First-principles data

Crystal & Symmetry & Case & observed & Theory & Remark & Formation energy [eV/atom] \\
\hline
PbRu$_{2}$SnO$_{6}$ & P4/mmm & - & - & DFT (PBEsol) & - & -0.94 \\
ordered In$_{0.5}$Al$_{1.5}$O$_{3}$ & Cm & - & - & MACE-MPA-0 (machine-learned potential) & - & -2.66 \\
InScAl$_{2}$Sb$_{4}$ & Pmm2 & - & - & revPBE & - & -0.23 \\
SrPbTi$_{2}$O$_{6}$ & I4mm & - & - & DFT (PBE) & - & -2.74 \\
ZrN & P6$_{3}$/mmc & - & ZrN (rock-salt, Fm-3m): formation enthalpy = -88 kcal/mol (298 K) & DFT (PBE) & - & -1.71 \\
InSbSe$_{3}$ & C2/m & - & - & SevenNet-0 (machine-learned potential) & doubtful: it includes the strain energy of another functional's geometry & -0.37 \\
CoNiSi & Pnma & - & - & DFT (PBE) & - & -0.49 \\
Na$_{3}$GdI$_{6}$ & C2 & - & - & PBE+U & - & -1.56 \\
BaSnZr2O6 & P4/mmm & - & - & DFT (PBEsol) & - & -2.90 \\
YAlO$_{3}$ & R32 & - & YAlO3 (perovskite, Pnma): formation enthalpy = -3.7589 eV/atom (298 K) & r2SCAN meta-GGA & - & -3.38 \\
GaAlP2 & P-4m2 & - & - & DFT (PBE) & - & -0.52 \\
CdMnTe$_{2}$ & P4/mmm & - & - & DFT-LDA & not the ground state & -0.06 \\
In4Ga2P3As3 & Cm & - & - & SCAN & doubtful: it includes the strain energy of another functional's geometry & -0.34 \\
HfZr3N4 & P-3m1 & P-3m1 order with 12% unlike pairs & - & DFT (PBEsol) & - & -1.93 \\
LaHfNO$_{2}$ & Pmma & - & - & DFT (PBEsol) & - & -2.86 \\
TiSiO4 & P2 & - & - & DFT-LDA & doubtful: it includes the strain energy of another functional's geometry & -3.09 \\
Fe$_{2}$OS & C2/m & - & - & DFT (PBE) & doubtful: it includes the strain energy of another functional's geometry & -0.48 \\
InN & F-43m & - & InN (P63mc): formation enthalpy = -4.2 kcal/mol (298 K) & DFT (PBE) & - & 0.11 \\
Hg2ZnS2Se & I-4m2 & - & - & rSCAN & doubtful: it includes the strain energy of another functional's geometry & -0.49 \\
RbBaMnO$_{3}$ & Cmce & - & - & PBE+U & - & -2.21 \\
DyMn$_{4}$P$_{2}$ & P4$_{2}$/mnm & - & - & DFT (PBE) & - & -0.70 \\
ZrSiO$_{4}$ & Cmmm & - & ZrSiO4 (zircon, I41/amd): formation enthalpy = -2033.4 kJ/mol, or -3.5125 eV/atom (298 K) & DFT (PBEsol) & doubtful: it includes the strain energy of another functional's geometry & -2.98 \\
MgIr$_{6}$Ga$_{6}$ & P6/mmm & - & - & DFT (PBEsol) & - & -0.27 \\
LiMg2Pt & Fm-3m & - & - & DFT-LDA & - & -0.62 \\